Simulation summary

Crystal; System; Method; Remark; BDE(0 K) [eV]
GaCl3(NH3)(g) dissociating to GaCl3(g) and NH3(g); -; B2GP-PLYP-D3(BJ)//ωB97X-D3(BJ); not checked against measurements; 1.33
gas-phase dissociation SbH2(OiPr) → SbH(OiPr) + H; -; CCSD(T)//ωB97X-D3(BJ); not checked against measurements; 2.72
dissociation of ClCN into CCl and N in the gas phase; parent molecule: cyanogen chloride; PBE0-D3(BJ)//ωB97X-D3(BJ); not checked against measurements; 7.88
dissociation of WOF4 into WF4 and O in the gas phase; -; ωB97M-V//ωB97X-D3(BJ); not checked against measurements; 6.87
gas-phase dissociation SiMe2I2 → SiMeI2 + CH3; -; ωB97M-V//ωB97X-D3(BJ); not checked against measurements; 3.86
the gas-phase dissociation B2Br4 → BBr2BBr + Br; parent molecule: diboron tetrabromide; r2SCAN-D4//ωB97X-D3(BJ); not checked against measurements; 3.80
the gas-phase dissociation WClBr → WCl + Br; -; PBE0-D3(BJ)//ωB97X-D3(BJ); "not checked against measurements; a ground state's spin is unsure"; 3.89
gas-phase dissociation P(OEt) → P + OEt; -; r2SCAN-D4//ωB97X-D3(BJ); "not checked against measurements; a structure keeps a stray imaginary mode"; 3.19
dissociation of WHF into WH and F in the gas phase; -; B2GP-PLYP-D3(BJ)//ωB97X-D3(BJ); not checked against measurements; 5.69
the gas-phase dissociation Zn(OSiMe3)2 → Zn(OSiMe3) + OSiMe3; -; B2GP-PLYP-D3(BJ)//ωB97X-D3(BJ); not checked against measurements; 4.51
gas-phase dissociation n-C5H12 → CH3CH2CH2CH2CH2 + H; parent molecule: pentane; CCSD(T)//ωB97X-D3(BJ); not checked against measurements; 4.30
gas-phase dissociation InMe2(OPh) → InMe(OPh) + CH3; -; PBE0-D3(BJ)//ωB97X-D3(BJ); not checked against measurements; 2.57